Computed values

Crystal  Space group  Case  Theory  Remark  Result  experiment
Cu3CdCl8 (copper cadmium chloride)  C2/m  -  r²SCAN+rVV10  -  m*_e (∥ layers) 2.2 m₀; m_e* (DOS) 10 m₀; effective conduction band density of states (300 K) 8e+20 per cm³; spacing of the two lowest conduction bands in the spin channel of the CBM 0.00 eV; hole mass 2.5 m₀; hole mass m_h along the layers 1.7 m₀  -
Eu-Bi compound Eu5Bi3  P6_3/mcm  -  r²SCAN+rVV10  -  ρλ figure of merit along the worst transport axis 338 ×10⁻¹⁶ Ω m²; current spin polarization 89 %  -
Zr4CoPt  P4/mcc  -  DFT-r2SCAN  metallic, and in good metals electrons carry most of the heat  Pugh's ratio B/G 3.52; P-wave velocity V_P 4.22 km/s; S-wave velocity V_S 1.92 km/s; average sound velocity 2.16 km/s; θ_D 240 K; minimum lattice thermal conductivity 0.62 W/mK  -
CrCoIr6  P-6m2  -  DFT-r2SCAN  -  shear modulus μ 158 GPa; elastic modulus (E) 405 GPa; Poisson's ratio (μ) 0.28; ρ 19.2 g/cm³; incompressibility K 311 GPa; universal anisotropy index (5G_V/G_R + K_V/K_R − 6) 0.27  -
YMn2Si (yttrium manganese silicide)  R3m  -  DFT-r2SCAN  -  mean Y Bader volume 16.7 Å³; mean Mn Bader volume 17.1 Å³; mean Si Bader volume 23.0 Å³  -
CsH3  Cmcm  -  r²SCAN shifted to the HSE06 gap  -  photon energy hν at the 1 per micron onset of direct absorption 3.92 eV; calculated absorption onset relative to the band gap 0.02 eV; photon energy hν at the 10 per micron onset of direct absorption 4.14 eV; direct absorption coefficient at 589 nm 0.00 per μm; η_max of an ideal 0.5 μm thick solar cell (direct transitions only) 0.1 %  -
Mg4Ir2AlSi  P-6m2  -  DFT-r2SCAN  -  NN Ir–Al separation 2.43 Å; NN Ir–Si separation 2.43 Å; smallest magnesium–magnesium separation d_min 2.83 Å  -
Pd-Cu-Zn compound Pd6Cu5Zn  Cmmm  -  DFT-r2SCAN  -  NN Pd–Cu separation 2.57 Å; NN Pd–Zn separation 2.58 Å  -
Sr2Pd3CuAs4  P-4m2  -  DFT-r2SCAN  -  ħω_p 4.07 eV; RMS Fermi velocity 5.81 ×10⁵ m/s; resistivity–mean free path product (ρλ) 18.2 ×10⁻¹⁶ Ω m²; lowest plasma frequency ω_p 3.12 eV; maximum plasma frequency 4.47 eV; figure of merit ρλ along the optimal transport axis 15.2 ×10⁻¹⁶ Ω m²  -
Mg2Pt3Ge (magnesium platinum germanide)  P6_3/mmc  -  DFT-r2SCAN  -  C11 291 GPa; C12 103 GPa; C13 86.6 GPa; C33 287 GPa; C44 25.1 GPa  -
LiCuF4 (lithium copper fluoride)  C2/m  -  DFT-r2SCAN  -  r2SCAN-calculated gap in the absence of spin-orbit effects 0.99 eV  -
TlSrLaBr6  P-31c  -  r²SCAN+rVV10  -  absolute value of the nuclear quadrupole coupling constant of bromine 52.1 MHz; max. NQR freq. (Br) 27.4 MHz  -
Pd-Zn-Al compound Pd9ZnAl2  P4/mmm  -  DFT-r2SCAN  -  NN Pd–Al separation 2.71 Å; smallest palladium–palladium separation d_min 2.73 Å; NN Pd–Zn separation 2.74 Å  -
Ca-Sn-Bi compound Ca2Sn2Bi  P4/mbm  -  r²SCAN+rVV10  -  ρλ figure of merit along the worst transport axis 38.9 ×10⁻¹⁶ Ω m²  -
Na3Li2AlSi2O8  Cmce  -  DFT-r2SCAN  -  avg. Bader charge (Na) 0.88 e; avg. Bader charge (Li) 0.90 e; avg. Bader charge (Al) 2.57 e; avg. Bader charge (Si) 3.31 e; avg. Bader charge (O) -1.70 e  -
V2CoIr2CuAl2  P-4m2  -  DFT-r2SCAN  -  shear modulus μ 81.1 GPa; elastic modulus (E) 217 GPa; Poisson's ratio (μ) 0.34; ρ 10.5 g/cm³; incompressibility K 221 GPa; universal anisotropy index (5G_V/G_R + K_V/K_R − 6) 2.6  -
W-Mo-Cr compound WMo2Cr  F-43m  -  DFT-r2SCAN  -  DOS at the Fermi level (SOC included) 0.40 per eV per atom  -
CsRb2K3F6  C2/m  -  DFT-r2SCAN  -  mean Cs Bader volume 33.5 Å³; mean Rb Bader volume 26.1 Å³; mean K Bader volume 20.1 Å³; mean F Bader volume 18.3 Å³  -
BaIr4In2Ge4 (barium iridium indium germanide)  I-42m  193Ir Mössbauer resonance  DFT-r2SCAN  -  isomer shift at Ir nuclei with respect to a metallic Ir absorber -0.39 mm/s  -
Ni3Pd3Se8  R-3m  -  DFT-r2SCAN  -  net magnetic moment μ 0.03 μB per atom  -
beta-RuP4  P-1  -  DFT-r2SCAN  -  distance to the convex hull 0.0 meV per atom; cohesive energy E_c 4.50 eV per atom; ρ 4.79 g/cm³  density = 4.84 g/cm³ (h (triclinic), 298 K, X-ray density)
Mn-Co-Ru-Al compound MnCoRuAl  F-43m  -  DFT-r2SCAN  -  n(Al 3p) per atom summed over filled states 2.4; DOS-weighted average of E − E_F over occupied Al 3p states -3.49 eV  -
TiTaMnCo  P4mm  -  DFT-r2SCAN  -  magnetic polarization J 0.21 T; spin polarization of the density of states at the Fermi level 63 %  -
C9H12OS5  P-1  -  r²SCAN+rVV10  -  Pugh's ratio B/G 1.88; P-wave velocity V_P 3.54 km/s; S-wave velocity V_S 1.97 km/s; average sound velocity 2.20 km/s; θ_D 295 K; minimum lattice thermal conductivity 0.85 W/mK  -